{"compound": "amorphous oxide of Ga and Zn in the atomic ratio 2:1", "system": "Ga atom (bonded to 4 O; 3.93 Å from the defect) at an O vacancy with one H 4.1 Å away (charge -1; as H on metal; the missing O was bonded to 2 Ga and 1 Zn; the metals nearest to the vacant site are Zn at 1.3 Å, Ga at 1.4 Å, Ga at 2.5 Å, Ga at 3.3 Å and Ga at 3.7 Å)", "method": "HSE06 on r²SCAN geometries", "remark": "such values missed their lab check; a learned potential made the glass; metals trap two of the electrons; includes a lasting rearrangement of the glass", "quadrupole coupling C_Q of ⁷¹Ga [MHz]": -11.2}